Simulation summary

At the r2SCAN+rVV10 level, the band of the antisymmetric Hf-Cl stretch of Cl bonded to Hf (mixed with the motion of the slab's own bonds; one mode per cell) at the reacting site after the step N-H* + HfCl4 → N-HfCl3* + HCl on Si(100)-(2×1), with one NH2 and one H on each dimer, and every NH2 on the same side of the row (1.2 nm² cell) (remark: the product may have lower forms; less sure, as it couples to atoms that were held) shows a harmonic wavenumber of 332 cm-1 and a harmonic wavenumber with D in place of H of 328 cm-1.
At the DFT (PBEsol) level, the band of the Ru-N stretch of NH bonded to C and Ru (one mode per cell) at the reacting site after the step aniline → NHPh* + H* (aniline dissociates at a bond to H) on Ru(0001) (clean) (simulation cell of 1.0 nm²) (remark: such values missed their lab check in r2SCAN+rVV10; the product may have lower forms) shows a harmonic wavenumber of 362 cm-1.
According to r2SCAN+rVV10, the band of the O-H stretch of OH bonded to Si (3 modes per cell) at the reacting site before the step O-H* + HfCl4 → O-HfCl3* + HCl on hydroxylated α-cristobalite SiO₂(101) (single silanols, 4.9 OH/nm²) (simulation cell of 1.6 nm²) (remark: such values missed their lab check in r2SCAN+rVV10) has a harmonic wavenumber (intensity-weighted mean) of 3772 cm-1, an anharmonic wavenumber (Morse estimate) of 3582 cm-1 and a harmonic wavenumber with D in place of H of 2747 cm-1.
According to r2SCAN+rVV10, a gain peak (mostly the antisymmetric deformation of CH3 bonded to Al and Si) in the infrared difference spectrum (after less before, reacting groups only, field normal to the surface, 20 cm-1 line width) of the step SiMe3(NMe2) → SiMe3* + NMe2* on bare AlN(10-10) (simulation cell of 0.9 nm²) (remark: the product may have lower forms) has a harmonic wavenumber of 1449 cm-1.
At the ωB97X-D3(BJ) level, gaseous SiOI⁻ (singlet, anion of: iodooxosilicon) shows a harmonic wavenumber (mode 1 of 3 in ascending order) of 136 cm-1, a harmonic wavenumber (mode 2 of 3 in ascending order) of 267 cm-1 and a harmonic wavenumber (mode 3 of 3 in ascending order) of 1186 cm-1.
According to DFT (PBEsol), the band of the symmetric N-H stretch of weakly hydrogen-bonded NH2 bonded to Si (7 modes per cell) at the reacting site before the step N-H* + MoCl5 → N-MoCl4* + HCl on β-Si₃N₄(0001) functionalized with NH₂ at 6.0/nm² and NH at 6.0/nm² (simulation cell of 1.5 nm²) (remark: such values missed their lab check in r2SCAN+rVV10) has a harmonic wavenumber (intensity-weighted mean) of 3367 cm-1.
According to r2SCAN meta-GGA, Si on C's site next to interstitial C in 4H-SiC (P63mc) (4H polytype, charge 0, C1 symmetry, local vibrational mode: the 3rd highest of 3, mostly of atoms other than the defect's C, in a phonon gap) (remark: its lab check passed, but had no case like this) has a harmonic wavenumber of 669 cm-1 and a harmonic wavenumber (³⁰Si in place of ²⁸Si at a Si 1.85 Å from the defect's C) of 659 cm-1.
At the PBEsol at r2SCAN's lattice level, interstitial carbon (Cᵢ) in α-Al₂O₃ (R3̄c, no. 167) (charge 0, C1 symmetry, local vibrational mode: the 2nd highest of 2, an asymmetric Al-C-Al stretch) (remark: its lab check passed, but had no case like this) shows a harmonic wavenumber of 949 cm-1.
According to rev-vdW-DF2, the band of the rock of CH2 bonded to C and N (mixed with the rock of CH3 bonded to C; rock of CH3 bonded to N; the higher in wavenumber of 2 such; 2 modes per cell) at the reacting site after the step Ge-H* + Hf(NEtMe)4 → Ge-Hf(NEtMe)3* + HNEtMe on Ge(100)-(2×1), with one H on each dimer atom (1.3 nm² cell) (remark: the product may have lower forms) has a harmonic wavenumber (intensity-weighted mean) of 1123 cm-1.
At the RPBE at r2SCAN's lattice level, a zinc-for-gallium substitution paired with interstitial hydrogen (Zn_Ga–Hᵢ) in GaN (charge 0, C3v symmetry, local vibrational mode: the 2nd highest of 3, 2-fold degenerate) (remark: may lie within the host's longitudinal optical band) shows a harmonic wavenumber of 735 cm-1.
According to PBEsol at r2SCAN's lattice, a scandium-for-hafnium substitution paired with interstitial hydrogen (Sc_Hf–Hᵢ) in monoclinic HfO₂ (charge 0, C1 symmetry, local vibrational mode: the 3rd highest of 3, a bend or wag of H across its bond to O) (remark: may lie within the host's longitudinal optical band) has a harmonic wavenumber of 893 cm-1.
According to ωB97X-D3(BJ), gaseous TiHCl⁻ (quartet, anion of: chlorohydridotitanium) (remark: a ground state's spin is unsure) has a harmonic wavenumber (mode 1 of 3 in ascending order) of 173 cm-1, a harmonic wavenumber (mode 2 of 3 in ascending order) of 314 cm-1 and a harmonic wavenumber (mode 3 of 3 in ascending order) of 1274 cm-1.
According to RPBE at r2SCAN's lattice, Li on Zn's site next to N on O's site in wurtzite ZnO (P63mc) (charge -1, C3v symmetry, local vibrational mode: the 2nd highest of 4, 2-fold degenerate, in a phonon gap) (remark: its lab check passed, but had no case like this) has a harmonic wavenumber of 337 cm-1.
According to HSE06 at r2SCAN's lattice, an aluminum-for-zirconium substitution paired with a carbon-for-oxygen substitution (Al_Zr–C_O) in monoclinic ZrO₂ (charge +3, at a 3-fold site of O, C1 symmetry, local vibrational mode: the highest of 3, mainly a stretch of O-C) (remark: its lab check passed, but had no case like this) has a harmonic wavenumber of 1525 cm-1.